| Crystal | Case | Functional | Remark | Et − Ev (+2/0), 4H-SiC [eV] |
|---|---|---|---|---|
| regular C-C bond with added O near the interface of SiO2 on the polar faces of 4H-SiC (model 4) | 1.1 Å into the 4H-SiC from interface 1, the Si face, (0001), of 4H-SiC against SiO2 | HSE | one site in one model; the passivant doesn't stay bonded at the defect; the defect moves or rebonds away from this site; includes a wider rearrangement of the stack; this method missed its lab check | 0.81 |